First-principles data

Si(111), with one H on each top Si atom, etch step (*Si)GeHCl2 + HF(g) → *SiH + GeHCl2F(g) (HF breaking the last Ge-Si back bond), 1.15 nm² cell / HSE06-D3(BJ)//r²SCAN+rVV10 with a ωB97M-V cluster correction (remark: r2SCAN+rVV10 missed its lab check on barriers) / barrier height ΔE‡ above the adsorbed pre-reaction complex: 2.31 eV / transition-state energy relative to the separated reactants: 2.07 eV / E$_{a}$,rev (from adsorbed products): 2.23 eV
amorphous SiO2 with 4.1 OH per nm², etch step (*O)2SiF2 + HF(g) + NH3(g) → (*O)SiF3 + *OH + NH3(g) (HF breaking the Si-O back bond, with NH3 as the proton's relay; once the site has reacted with 1 HF), at a site where one Si atom starts bonded to F at 1.57, F at 1.58, O at 1.59, O at 1.61 Å, 1.45 nm² cell / rev-vdW-DF2//r²SCAN+rVV10 (remark: r2SCAN+rVV10 missed its lab check on barriers; a higher saddle may lie on the way; one patch of a glass that a learned potential made; one site of one small amorphous model; the surface is metastable, as it has a lower form) / barrier height measured from the adsorbed state: 0.66 eV / transition-state energy relative to the separated reactants: -1.14 eV / backward barrier from an intermediate: 0.50 eV / effective activation energy E$_{a}$,eff (largest uphill climb from any state to a later one, desorption included): 1.21 eV